r2SCAN + T-matrix and Boltzmann transport gives P on the N site in beta-silicon nitride (6h N site, charge -2, P relaxed off the site, no free-carrier scattering, 1e20 defects/cm³, averaged over directions) (remark: this method missed its lab check on dopants that give free carriers; the defect's scattering is probably a little low; this method makes the pure crystal's conductivity far too high) a LTC at 300 K with the defect modelled solely by changes in interatomic force constants of 91.4 W/mK. ωB97M-V//r2SCAN+rVV10 predicts that the reaction Si* + GeCl4(g) → [1 Ge in Si's place]* + SiCl4(g) at a top Si atom (originally bonded to 4 O) on amorphous SiO2 with 1.4 free OH per nm² (1.45 nm² cell) (remark: not checked against measurements; one patch of a glass that a learned potential made; the site is in a strained three-membered ring; the surface is metastable, as it has a lower form) has a reaction energy ΔE of the surface conversion of 1.70 eV. r2SCAN+rVV10 predicts that a vacuum-separated ZrO2 (101) slab containing 8 cation planes and constructed from the non-centrosymmetric orthorhombic structure (space group Pca2_1) (polar axis c, with 3 × (O replaced by 2 F) on each face per 37 Å² cell) (remark: not checked against measurements; it may have no barrier to the lower form; only metastable) has a relaxation of the metal-layer spacing d_7,8 compared with the bulk crystal (first layer on the positive side of the polarization) of 1.1 %. DFT (r2SCAN) gives a Zn atom (neighbours O at 1.94, 2.02 and 2.04 Å; nearest metal Zn at 2.61 Å; 2.03 Å from the defect) with the most spin in its sphere at an O vacancy holding one H (charge 0; as H on metal; the missing O was bonded to 1 Ga and 3 Zn; nearest metals Ga at 2.0 Å, Zn at 2.0 Å, Zn at 2.3 Å, Zn at 2.4 Å and Ga at 3.6 Å) in non-crystalline Ga-Zn oxide of metal composition Ga:Zn = 1:2 (remark: not checked against measurements; a learned potential made the glass; the isotropic part lacks core polarization; this form is never the stable one in HSE06) a ⁶⁷Zn isotropic hf coupling of 379 MHz, a principal value of A(⁶⁷Zn) with the smallest magnitude of 367 MHz, an intermediate-magnitude principal component of the zinc-67 hyperfine interaction of 367 MHz and a largest-magnitude ⁶⁷Zn A-tensor principal component of 405 MHz. harmonic transition-state theory on RPBE//rev-vdW-DF2 predicts that the reaction SiH2I2* → SiH2I* + I* on Si-terminated TaSi2(10-12) precovered with 9.2 Cl per nm² (1.53 nm² cell) (remark: the surface itself rearranges; the layer rearranges into a higher form than its reference, and a lower one may exist; the layer has a lower arrangement that the search missed; the barrier may be too high, as the path starts above the reactants' lowest state; counts from the reactant's rearranged layer; the top may be too high, as its layer is in a higher form than the reactant's; may include a further rebuilding of the surface; the layer is metastable; DFT didn't follow the whole path) has a base-10 logarithm of the per-site reverse rate constant in s⁻¹ at 300 °C and unit coverages of 0.6. G0W0@ωB97X-D3(BJ)//ωB97X-D3(BJ) gives gaseous GeF4(SMe2) (name: (dimethyl sulfide)tetrafluorogermanium) a binding energy of occupied level 7 counted down from the HOMO, degenerate levels counted once of 15.2 eV, a binding energy of occupied level 8 counted down from the HOMO, degenerate levels counted once of 15.7 eV, a binding energy of occupied level 9 counted down from the HOMO, degenerate levels counted once of 16.0 eV, a binding energy of occupied level 10 counted down from the HOMO, degenerate levels counted once of 16.1 eV, a binding energy of occupied level 11 counted down from the HOMO, degenerate levels counted once of 16.7 eV and a binding energy of occupied level 12 counted down from the HOMO, degenerate levels counted once of 16.9 eV. RPBE//rev-vdW-DF2 predicts that the reaction IrCl(CO)3* → Ir(CO)3* + Cl* on Ir(111) precovered with 3.9 C2H5 per nm² (1.03 nm² cell) (remark: the saddle has no imaginary mode on a rigid slab) has a transition-state energy relative to the gas-phase reactant of 0.35 eV and a TS energy shift, covered minus clean surface, gas-referenced of 1.79 eV. HSE06 on r2SCAN geometries gives an O atom (bonded to 3 Ga at 1.86 to 1.89 Å) in In-Ga-Zn oxide (amorphous, 1:4:1 metal atomic ratio) (defect-free, quenched sample 4) (remark: such values missed their lab check; a learned potential made the glass) a ¹⁷O NMR quadrupolar coupling parameter C_Q of 5.88 MHz. DFT (r2SCAN) predicts that AlAs (F-43m) with Cd on 6.25% of the Al sites (1.4×10²¹ cm⁻³) (periodic array of neutral dopants, at the undoped r2SCAN lattice, no spin-orbit coupling) (remark: not checked against measurements) has a fraction of spectral weight remaining in the unfolded band at the Fermi surface (FS) of 62 %, a Cd contribution to the band at the Fermi level of 7.9 % and a host band weight on the substitution site before doping (at the Fermi surface) of 1.1 %. r2SCAN+rVV10 predicts that the reaction Si2H6(g) → SiH3* + SiH3* (dissociative adsorption; SiH3 goes to the Ga atom and SiH3 to the As atom) at the two atoms of one dimer (bare Ga and bare As) on clean GaAs(001)-c(4×4)α surface (the dimer is the middle one of its block, 1.28 nm² cell) (remark: not checked against measurements) has a precursor-state adsorption energy before reaction (negative = bound) of -0.54 eV and an energy of the product relative to the separated reactants of -0.90 eV. r2SCAN+rVV10 with HSE06 band edges gives a Cl interstitial defect in orthorhombic antimony selenide [Pnma] (with the pure elements as reservoirs) (remark: a lower state may be missing; not converged with the cell's size; not checked against measurements) a formation energy with the Fermi level at midgap of -0.12 eV and a preferred defect charge q with the electron chemical potential at mid-gap of -1 e. DFT (r2SCAN) predicts that F at the Σ7 (0001) twist grain boundary in hcp Ru (one solute atom per 1.33 nm²) (remark: not checked against measurements) has an energy change on moving the solute from a substitutional site in bulk Ru to the free-surface site where cleavage leaves it of -3.77 eV. LAK with a full core hole on r2SCAN geometries gives an O atom (neighbours Zn at 2.06 Å (which has 4 O), In at 2.16 Å (5 O), In at 2.20 Å (6 O), In at 2.22 Å (6 O)) in In-Ga-Zn oxide (amorphous, 2:1:1 metal atomic ratio) (defect-free, quenched sample 7, 1 eV broadening, energy scale calibrated to ZnO's measured peak) (remark: such values missed their lab check; a learned potential made the glass) an oxygen K-edge XAS onset (0.25 Mb cross-section threshold) of 531.29 eV, a center of mass of the O K-edge XAS spectrum between 528 and 548 eV of 538.11 eV, a 1st peak energy in O K-XANES (of 3 peaks) of 533.7 eV, a hν at the 2nd of 3 O K-edge absorption maxima of 535.4 eV and an oxygen K-edge NEXAFS peak position (3rd peak out of 3) of 538.9 eV. HSE06 ΔSCF on r2SCAN+rVV10 geometries predicts that an N atom (in C8H25N4Zr; bonded to 2 C and Zr; one of 3 alike) of reacted Zr(NMe2)4 (turned into C8H25N4Zr (with H from the slab, on O)) on amorphous Al2O3 with 7.2 OH groups/nm² (coverage 0.45 per nm²) (remark: not checked against measurements; one small patch, and a learned potential made the glass; the surface is metastable, as it has a lower form; other products may be lower) has a core-level shift (CLS) of N 1s relative to N with 2 C and one Zr as bonded neighbours in the isolated Zr(NMe2)4 molecule of -0.57 eV. PBEsol on r2SCAN geometries predicts that substitutional Bi on the Ta site in amorphous TaC (mean over sites) (remark: not checked against measurements; a learned potential made the glass; some hops don't start from their lowest state; some hops differ from the host atom's; only 1 site gave a value; sites were chosen for an easy hop of the host's atom) has a vacancy-assisted diffusion activation energy measured from the Ta self-diffusion value (difference of migration barriers, less the binding to the vacancy) of -1.92 eV. rev-vdW-DF2 predicts that an ordered monolayer of the alkyne C20H38 (R-C≡CH → RCC* + ½ H2, R = octadecyl) on bare TiN(100) (3.2 molecules per nm², 2 per cell) (remark: this kind of calculation missed its lab check) has a coating thickness t (highest atom of the surface before coating to highest atom of the monolayer, H ignored) of 15.1 Å. r2SCAN-D4/SMD//B3LYP-D4 gives aqueous-phase scission of the molybdenum–oxygen bond in MoO2(OH)-OMoO2OH (a molecular model for MoO3) by the HF2⁻ ion (1 further explicit water, etchant at 1 mol/L, a path on which the metal first binds the new group) (remark: this method missed its lab check; the change with temperature is unreliable; the metal has fewer neighbors than in many solids, so may react far more easily than its film; the metal may hold too few waters; with so few waters the barrier may be far off; ωB97M-V's barriers on metals are below measured ones; forms with a further bridge, which can be much lower, were left out) a log10 k (Eyring, per bond, k in s⁻¹, 80 °C, 1 M etchant) of 9.3. transition-state theory on RPBE with r2SCAN+rVV10's prefactor gives a single Y adatom on Ta(110) (remark: the same calculation in r2SCAN+rVV10 missed its lab check on barriers; only a scale, as the barrier is under 3 kT) a jump rate per path along the easiest diffusion direction at 250 °C of 1.2e+11 s⁻¹ and a jump rate per path along the easiest diffusion direction at 400 °C of 2e+11 s⁻¹. PBEsol on r2SCAN geometries predicts that Ir migration by the vacancy mechanism in RhAl [Pm-3m] (on Rh's site, paired with a vacancy of Rh) (remark: the same calculation in r2SCAN missed its lab check) has an activation energy for diffusion with a frozen-in vacancy concentration of 4.17 eV. TASK gives the As-for-Si substitution in the near-interface region of SiO2 on polar-oriented 4H-SiC (2.5 Å into the amorphous SiO2 from interface 2, the C face, (000-1), of 4H-SiC against SiO2, at a site bonded to 1 C + 3 O) (remark: one site in one model; its depth differs with its charge; the same calculation in HSE06 missed its lab check) a (+1/0) charge transition level above the VBM of 4H-SiC of 1.22 eV. r2SCAN with a full core hole predicts that an O atom (neighbours Zn at 1.96 Å (which has 4 O), Zn at 2.00 Å (5 O), In at 2.16 Å (6 O), In at 2.18 Å (6 O)) in non-crystalline In-Zn oxide of metal composition In:Zn = 1:5 (defect-free, quenched sample 1, 1 eV broadening, energy scale calibrated to ZnO's measured peak) (remark: such values missed their lab check; a learned potential made the glass) has an oxygen K-edge XAS onset (0.25 Mb cross-section threshold) of 531.71 eV, a center of mass of the O K-edge XAS spectrum between 528 and 548 eV of 538.69 eV, a 1st peak energy in O K-XANES (of 2 peaks) of 534.0 eV and a hν at the 2nd of 2 O K-edge absorption maxima of 539.0 eV. HSE06 on r2SCAN geometries predicts that an O atom (bonded to 1 In and 3 Zn; 2.96 Å from the defect) at an O vacancy (charge +2; the missing O was bonded to 2 In and 1 Ga; nearest metals In at 2.3 Å, In at 2.3 Å, Ga at 3.2 Å, Ga at 3.3 Å and Ga at 3.3 Å) in amorphous In-Ga-Zn oxide (In:Ga:Zn = 1:1:2) (remark: such values missed their lab check; a learned potential made the glass; includes a lasting rearrangement of the glass) has a ¹⁷O NMR quadrupolar coupling parameter C_Q of -3.56 MHz. HISS gives interstitial O near the interface of amorphous Al2O3 on bixbyite In2O3(001) (0.4 Å into the amorphous Al2O3 from interface 2, bonded to 2 Al + 1 In at charge +2, bonded to 4 Al at charge -2, Fermi level at the VBM of bixbyite In2O3, against O2 molecules) (remark: one site in one model; the defect moves or rebonds away from this site; a lower state of another sort isn't counted; not checked against measurements) an E_form(q = +2) of -1.21 eV. RPBE ΔSCF on r2SCAN+rVV10 geometries predicts that a Si atom (in C2H6Si; bonded to 2 C, and to 2 Pt of the surface) of the adsorbed product of the step SiMe3* → SiMe2* + Me* (earlier: SiMe3(NMe2) dissociates at its bond to NMe2) on bare Pt(111) (coverage 0.94 per nm²) (remark: not checked against measurements; the program warned about the relaxation's electronic state; the product may have lower forms) has a core-level Si 2p3/2 binding-energy shift (relative to Si bonded to N and 3 C in gaseous SiMe3(NMe2), after adding the adsorbate-free surface's work function) of -0.76 eV. ωB97M-V//ωB97X-D3(BJ) gives the gas-phase oxidative addition of SiH2Cl2 to IrH(PF3)3 to form IrH2(SiHCl2)(PF3)3 (remark: this method missed its lab check on transition metals' reaction enthalpies) a H(products) − H(reactants) at 298 K of -176.2 kJ mol⁻¹, a ΔG of reaction at 100 °C and 1 bar of -103.0 kJ mol⁻¹, a ΔG of reaction at 200 °C and 1 bar of -82.6 kJ mol⁻¹, a ΔG of reaction at 300 °C and 1 bar of -62.4 kJ mol⁻¹ and a ΔG of reaction at 400 °C and 1 bar of -42.3 kJ mol⁻¹. DD-RSH-CAM predicts that an Ag interstitial defect in bixbyite lanthanum oxide (remark: a lower state may be missing; the carriers may be the host's own; less sure for a partly filled d or f shell; r2SCAN misplaces the host's 4f levels; the host's gap may be too wide; this method missed its lab check) has a (+/-) level relative to the valence band maximum of 5.06 eV and a (+/-) level's depth below the conduction band minimum of 1.16 eV. transition-state theory with Eckart tunneling on ωB97M-V//ωB97X-D3(BJ) predicts that the gas-phase protolysis TaH3Cp2 + CH3C(O)OH → TaH3(CH3C(O)O)Cp + CpH (remark: this method missed its lab check on rates; part of the path wasn't followed, so the barrier may be higher) has a log10 per-collision reaction probability (HPL, 100 °C) of -26.2, a log10 per-collision reaction probability (HPL, 200 °C) of -21.9, a log10 per-collision reaction probability (HPL, 300 °C) of -19.0 and a log10 per-collision reaction probability (HPL, 400 °C) of -16.9. r2SCAN on r2SCAN+rVV10 geometries predicts that a surface W atom (bonded to H and 10 W; level with the adsorbate-free surface's top heavy atom) beside intact adsorbed Ta(NMe2)5 on adsorbate-free W(110) (coverage 0.88 per nm²) (remark: partly dissociated, with a bond stretched by over 18%; at best metastable, as a reacted form is lower) has a ground-state Bader charge of W of 0.02 e and a QTAIM charge of W in the presence of the core hole, including the hole's charge of -0.56 e. HSE06 ΔSCF on r2SCAN geometries predicts that an In atom (neighbours O at 2.07, 2.08, 2.35 and 2.41 Å; H at 1.81 Å; nearest metal In at 3.22 Å; 1.81 Å from the defect) at an O vacancy with one H 2.8 Å away (charge -1; as H on metal; the missing O was bonded to 2 In and 1 Zn; the metals nearest to the vacant site are In at 1.8 Å, Zn at 1.9 Å, In at 2.5 Å, Zn at 2.7 Å and In at 3.6 Å) in non-crystalline In-Zn oxide of metal composition In:Zn = 5:1 (remark: not checked against measurements; a learned potential made the glass; it may ionize in a larger cell; metals trap two of the electrons, and in HSE06 such forms are almost never as stable as charge +1; without the cell's charged background, about 0.2 eV higher per unit of positive charge) has a core-electron binding energy shift ΔCEBE of In 3d from the In mean in the defect-free film of 0.05 eV. DFT (r2SCAN) gives one nitrogen atom introduced into the amorphous Ta50N32O18 structure (in one cell, at the highest saddle of the easiest endless path, with nearby atoms Ta 2.01, Ta 2.02, Ta 2.10 Å away, without zero-point energy) (remark: not checked against measurements; a cell of the glass isn't fully settled; the settled glass's own saddles weren't calculated, which makes the barrier unsure; a most stable site has a host atom moved to another place, and a lower one may have been missed; exchange with the host's own atoms wasn't searched, and may be easier; for H in metallic glasses such barriers are mostly above the measured ones; a learned potential made the glass) a diffusion barrier of 2.72 eV. harmonic transition-state theory on rev-vdW-DF2 predicts that the reaction Ti(CH3NCH2)(N(CH3)2)2(Cp)* → Ti(N(CH3)2)2(Cp)* + CH3NCH2* on Si/Ti-terminated C54-TiSi2(131) (axes a < b < c) (remark: this method missed its lab check on barriers; the barrier may be too low, as DFT didn't follow the whole path; an earlier saddle may be higher) has a base-10 logarithm of the per-site reverse rate constant in s⁻¹ at 300 °C and unit coverages of -4.4. RPBE on r2SCAN geometries predicts that the recoil ejection of OH from the surface of OH-bearing amorphous InGaZnO4, rearranged (kick along the outward normal to the group OH as a whole, which has 2 O-Zn bonds to the surface and whose O lies 0.61 Å below the highest atom, 1.16 nm² cell at 0 K) (remark: not checked against measurements; a learned potential made the glass) has an energy cost of removing a neutral OH group with both fragment and surface held rigid of 4.27 eV.